Simulation summary

formula & space group & system & method & remark & formation energy [eV] \\
\hline
ordered Cd$_{0.2}$Zn$_{0.8}$Te & I$\bar{4}$ & neutral vacancy on the Zn sublattice, 30-atom host supercell, chemical potentials taken from the elemental phases & HSE06 & doubtful: it includes the strain energy of another functional's geometry & 3.30 \\
ordered Sn$_{0.25}$Si$_{0.25}$Ge$_{0.5}$ & P$\bar{4}$m2 & neutral Sn-on-Si antisite, 32-atom host supercell, chemical potentials taken from the elemental phases & vdW-DF-C09 & doubtful: it includes the strain energy of another functional's geometry & 0.08 \\
In2TiO5 & Cmcm & neutral Ti interstitial, 32-atom cell, from the pure elements & r²SCAN+D3(BJ)-ATM & - & -0.36 \\
La$_{4}$AgGa & P4/mcc & neutral Ga-on-La antisite, 24-atom host supercell, chemical potentials taken from the elemental phases & r²SCAN & - & -0.24 \\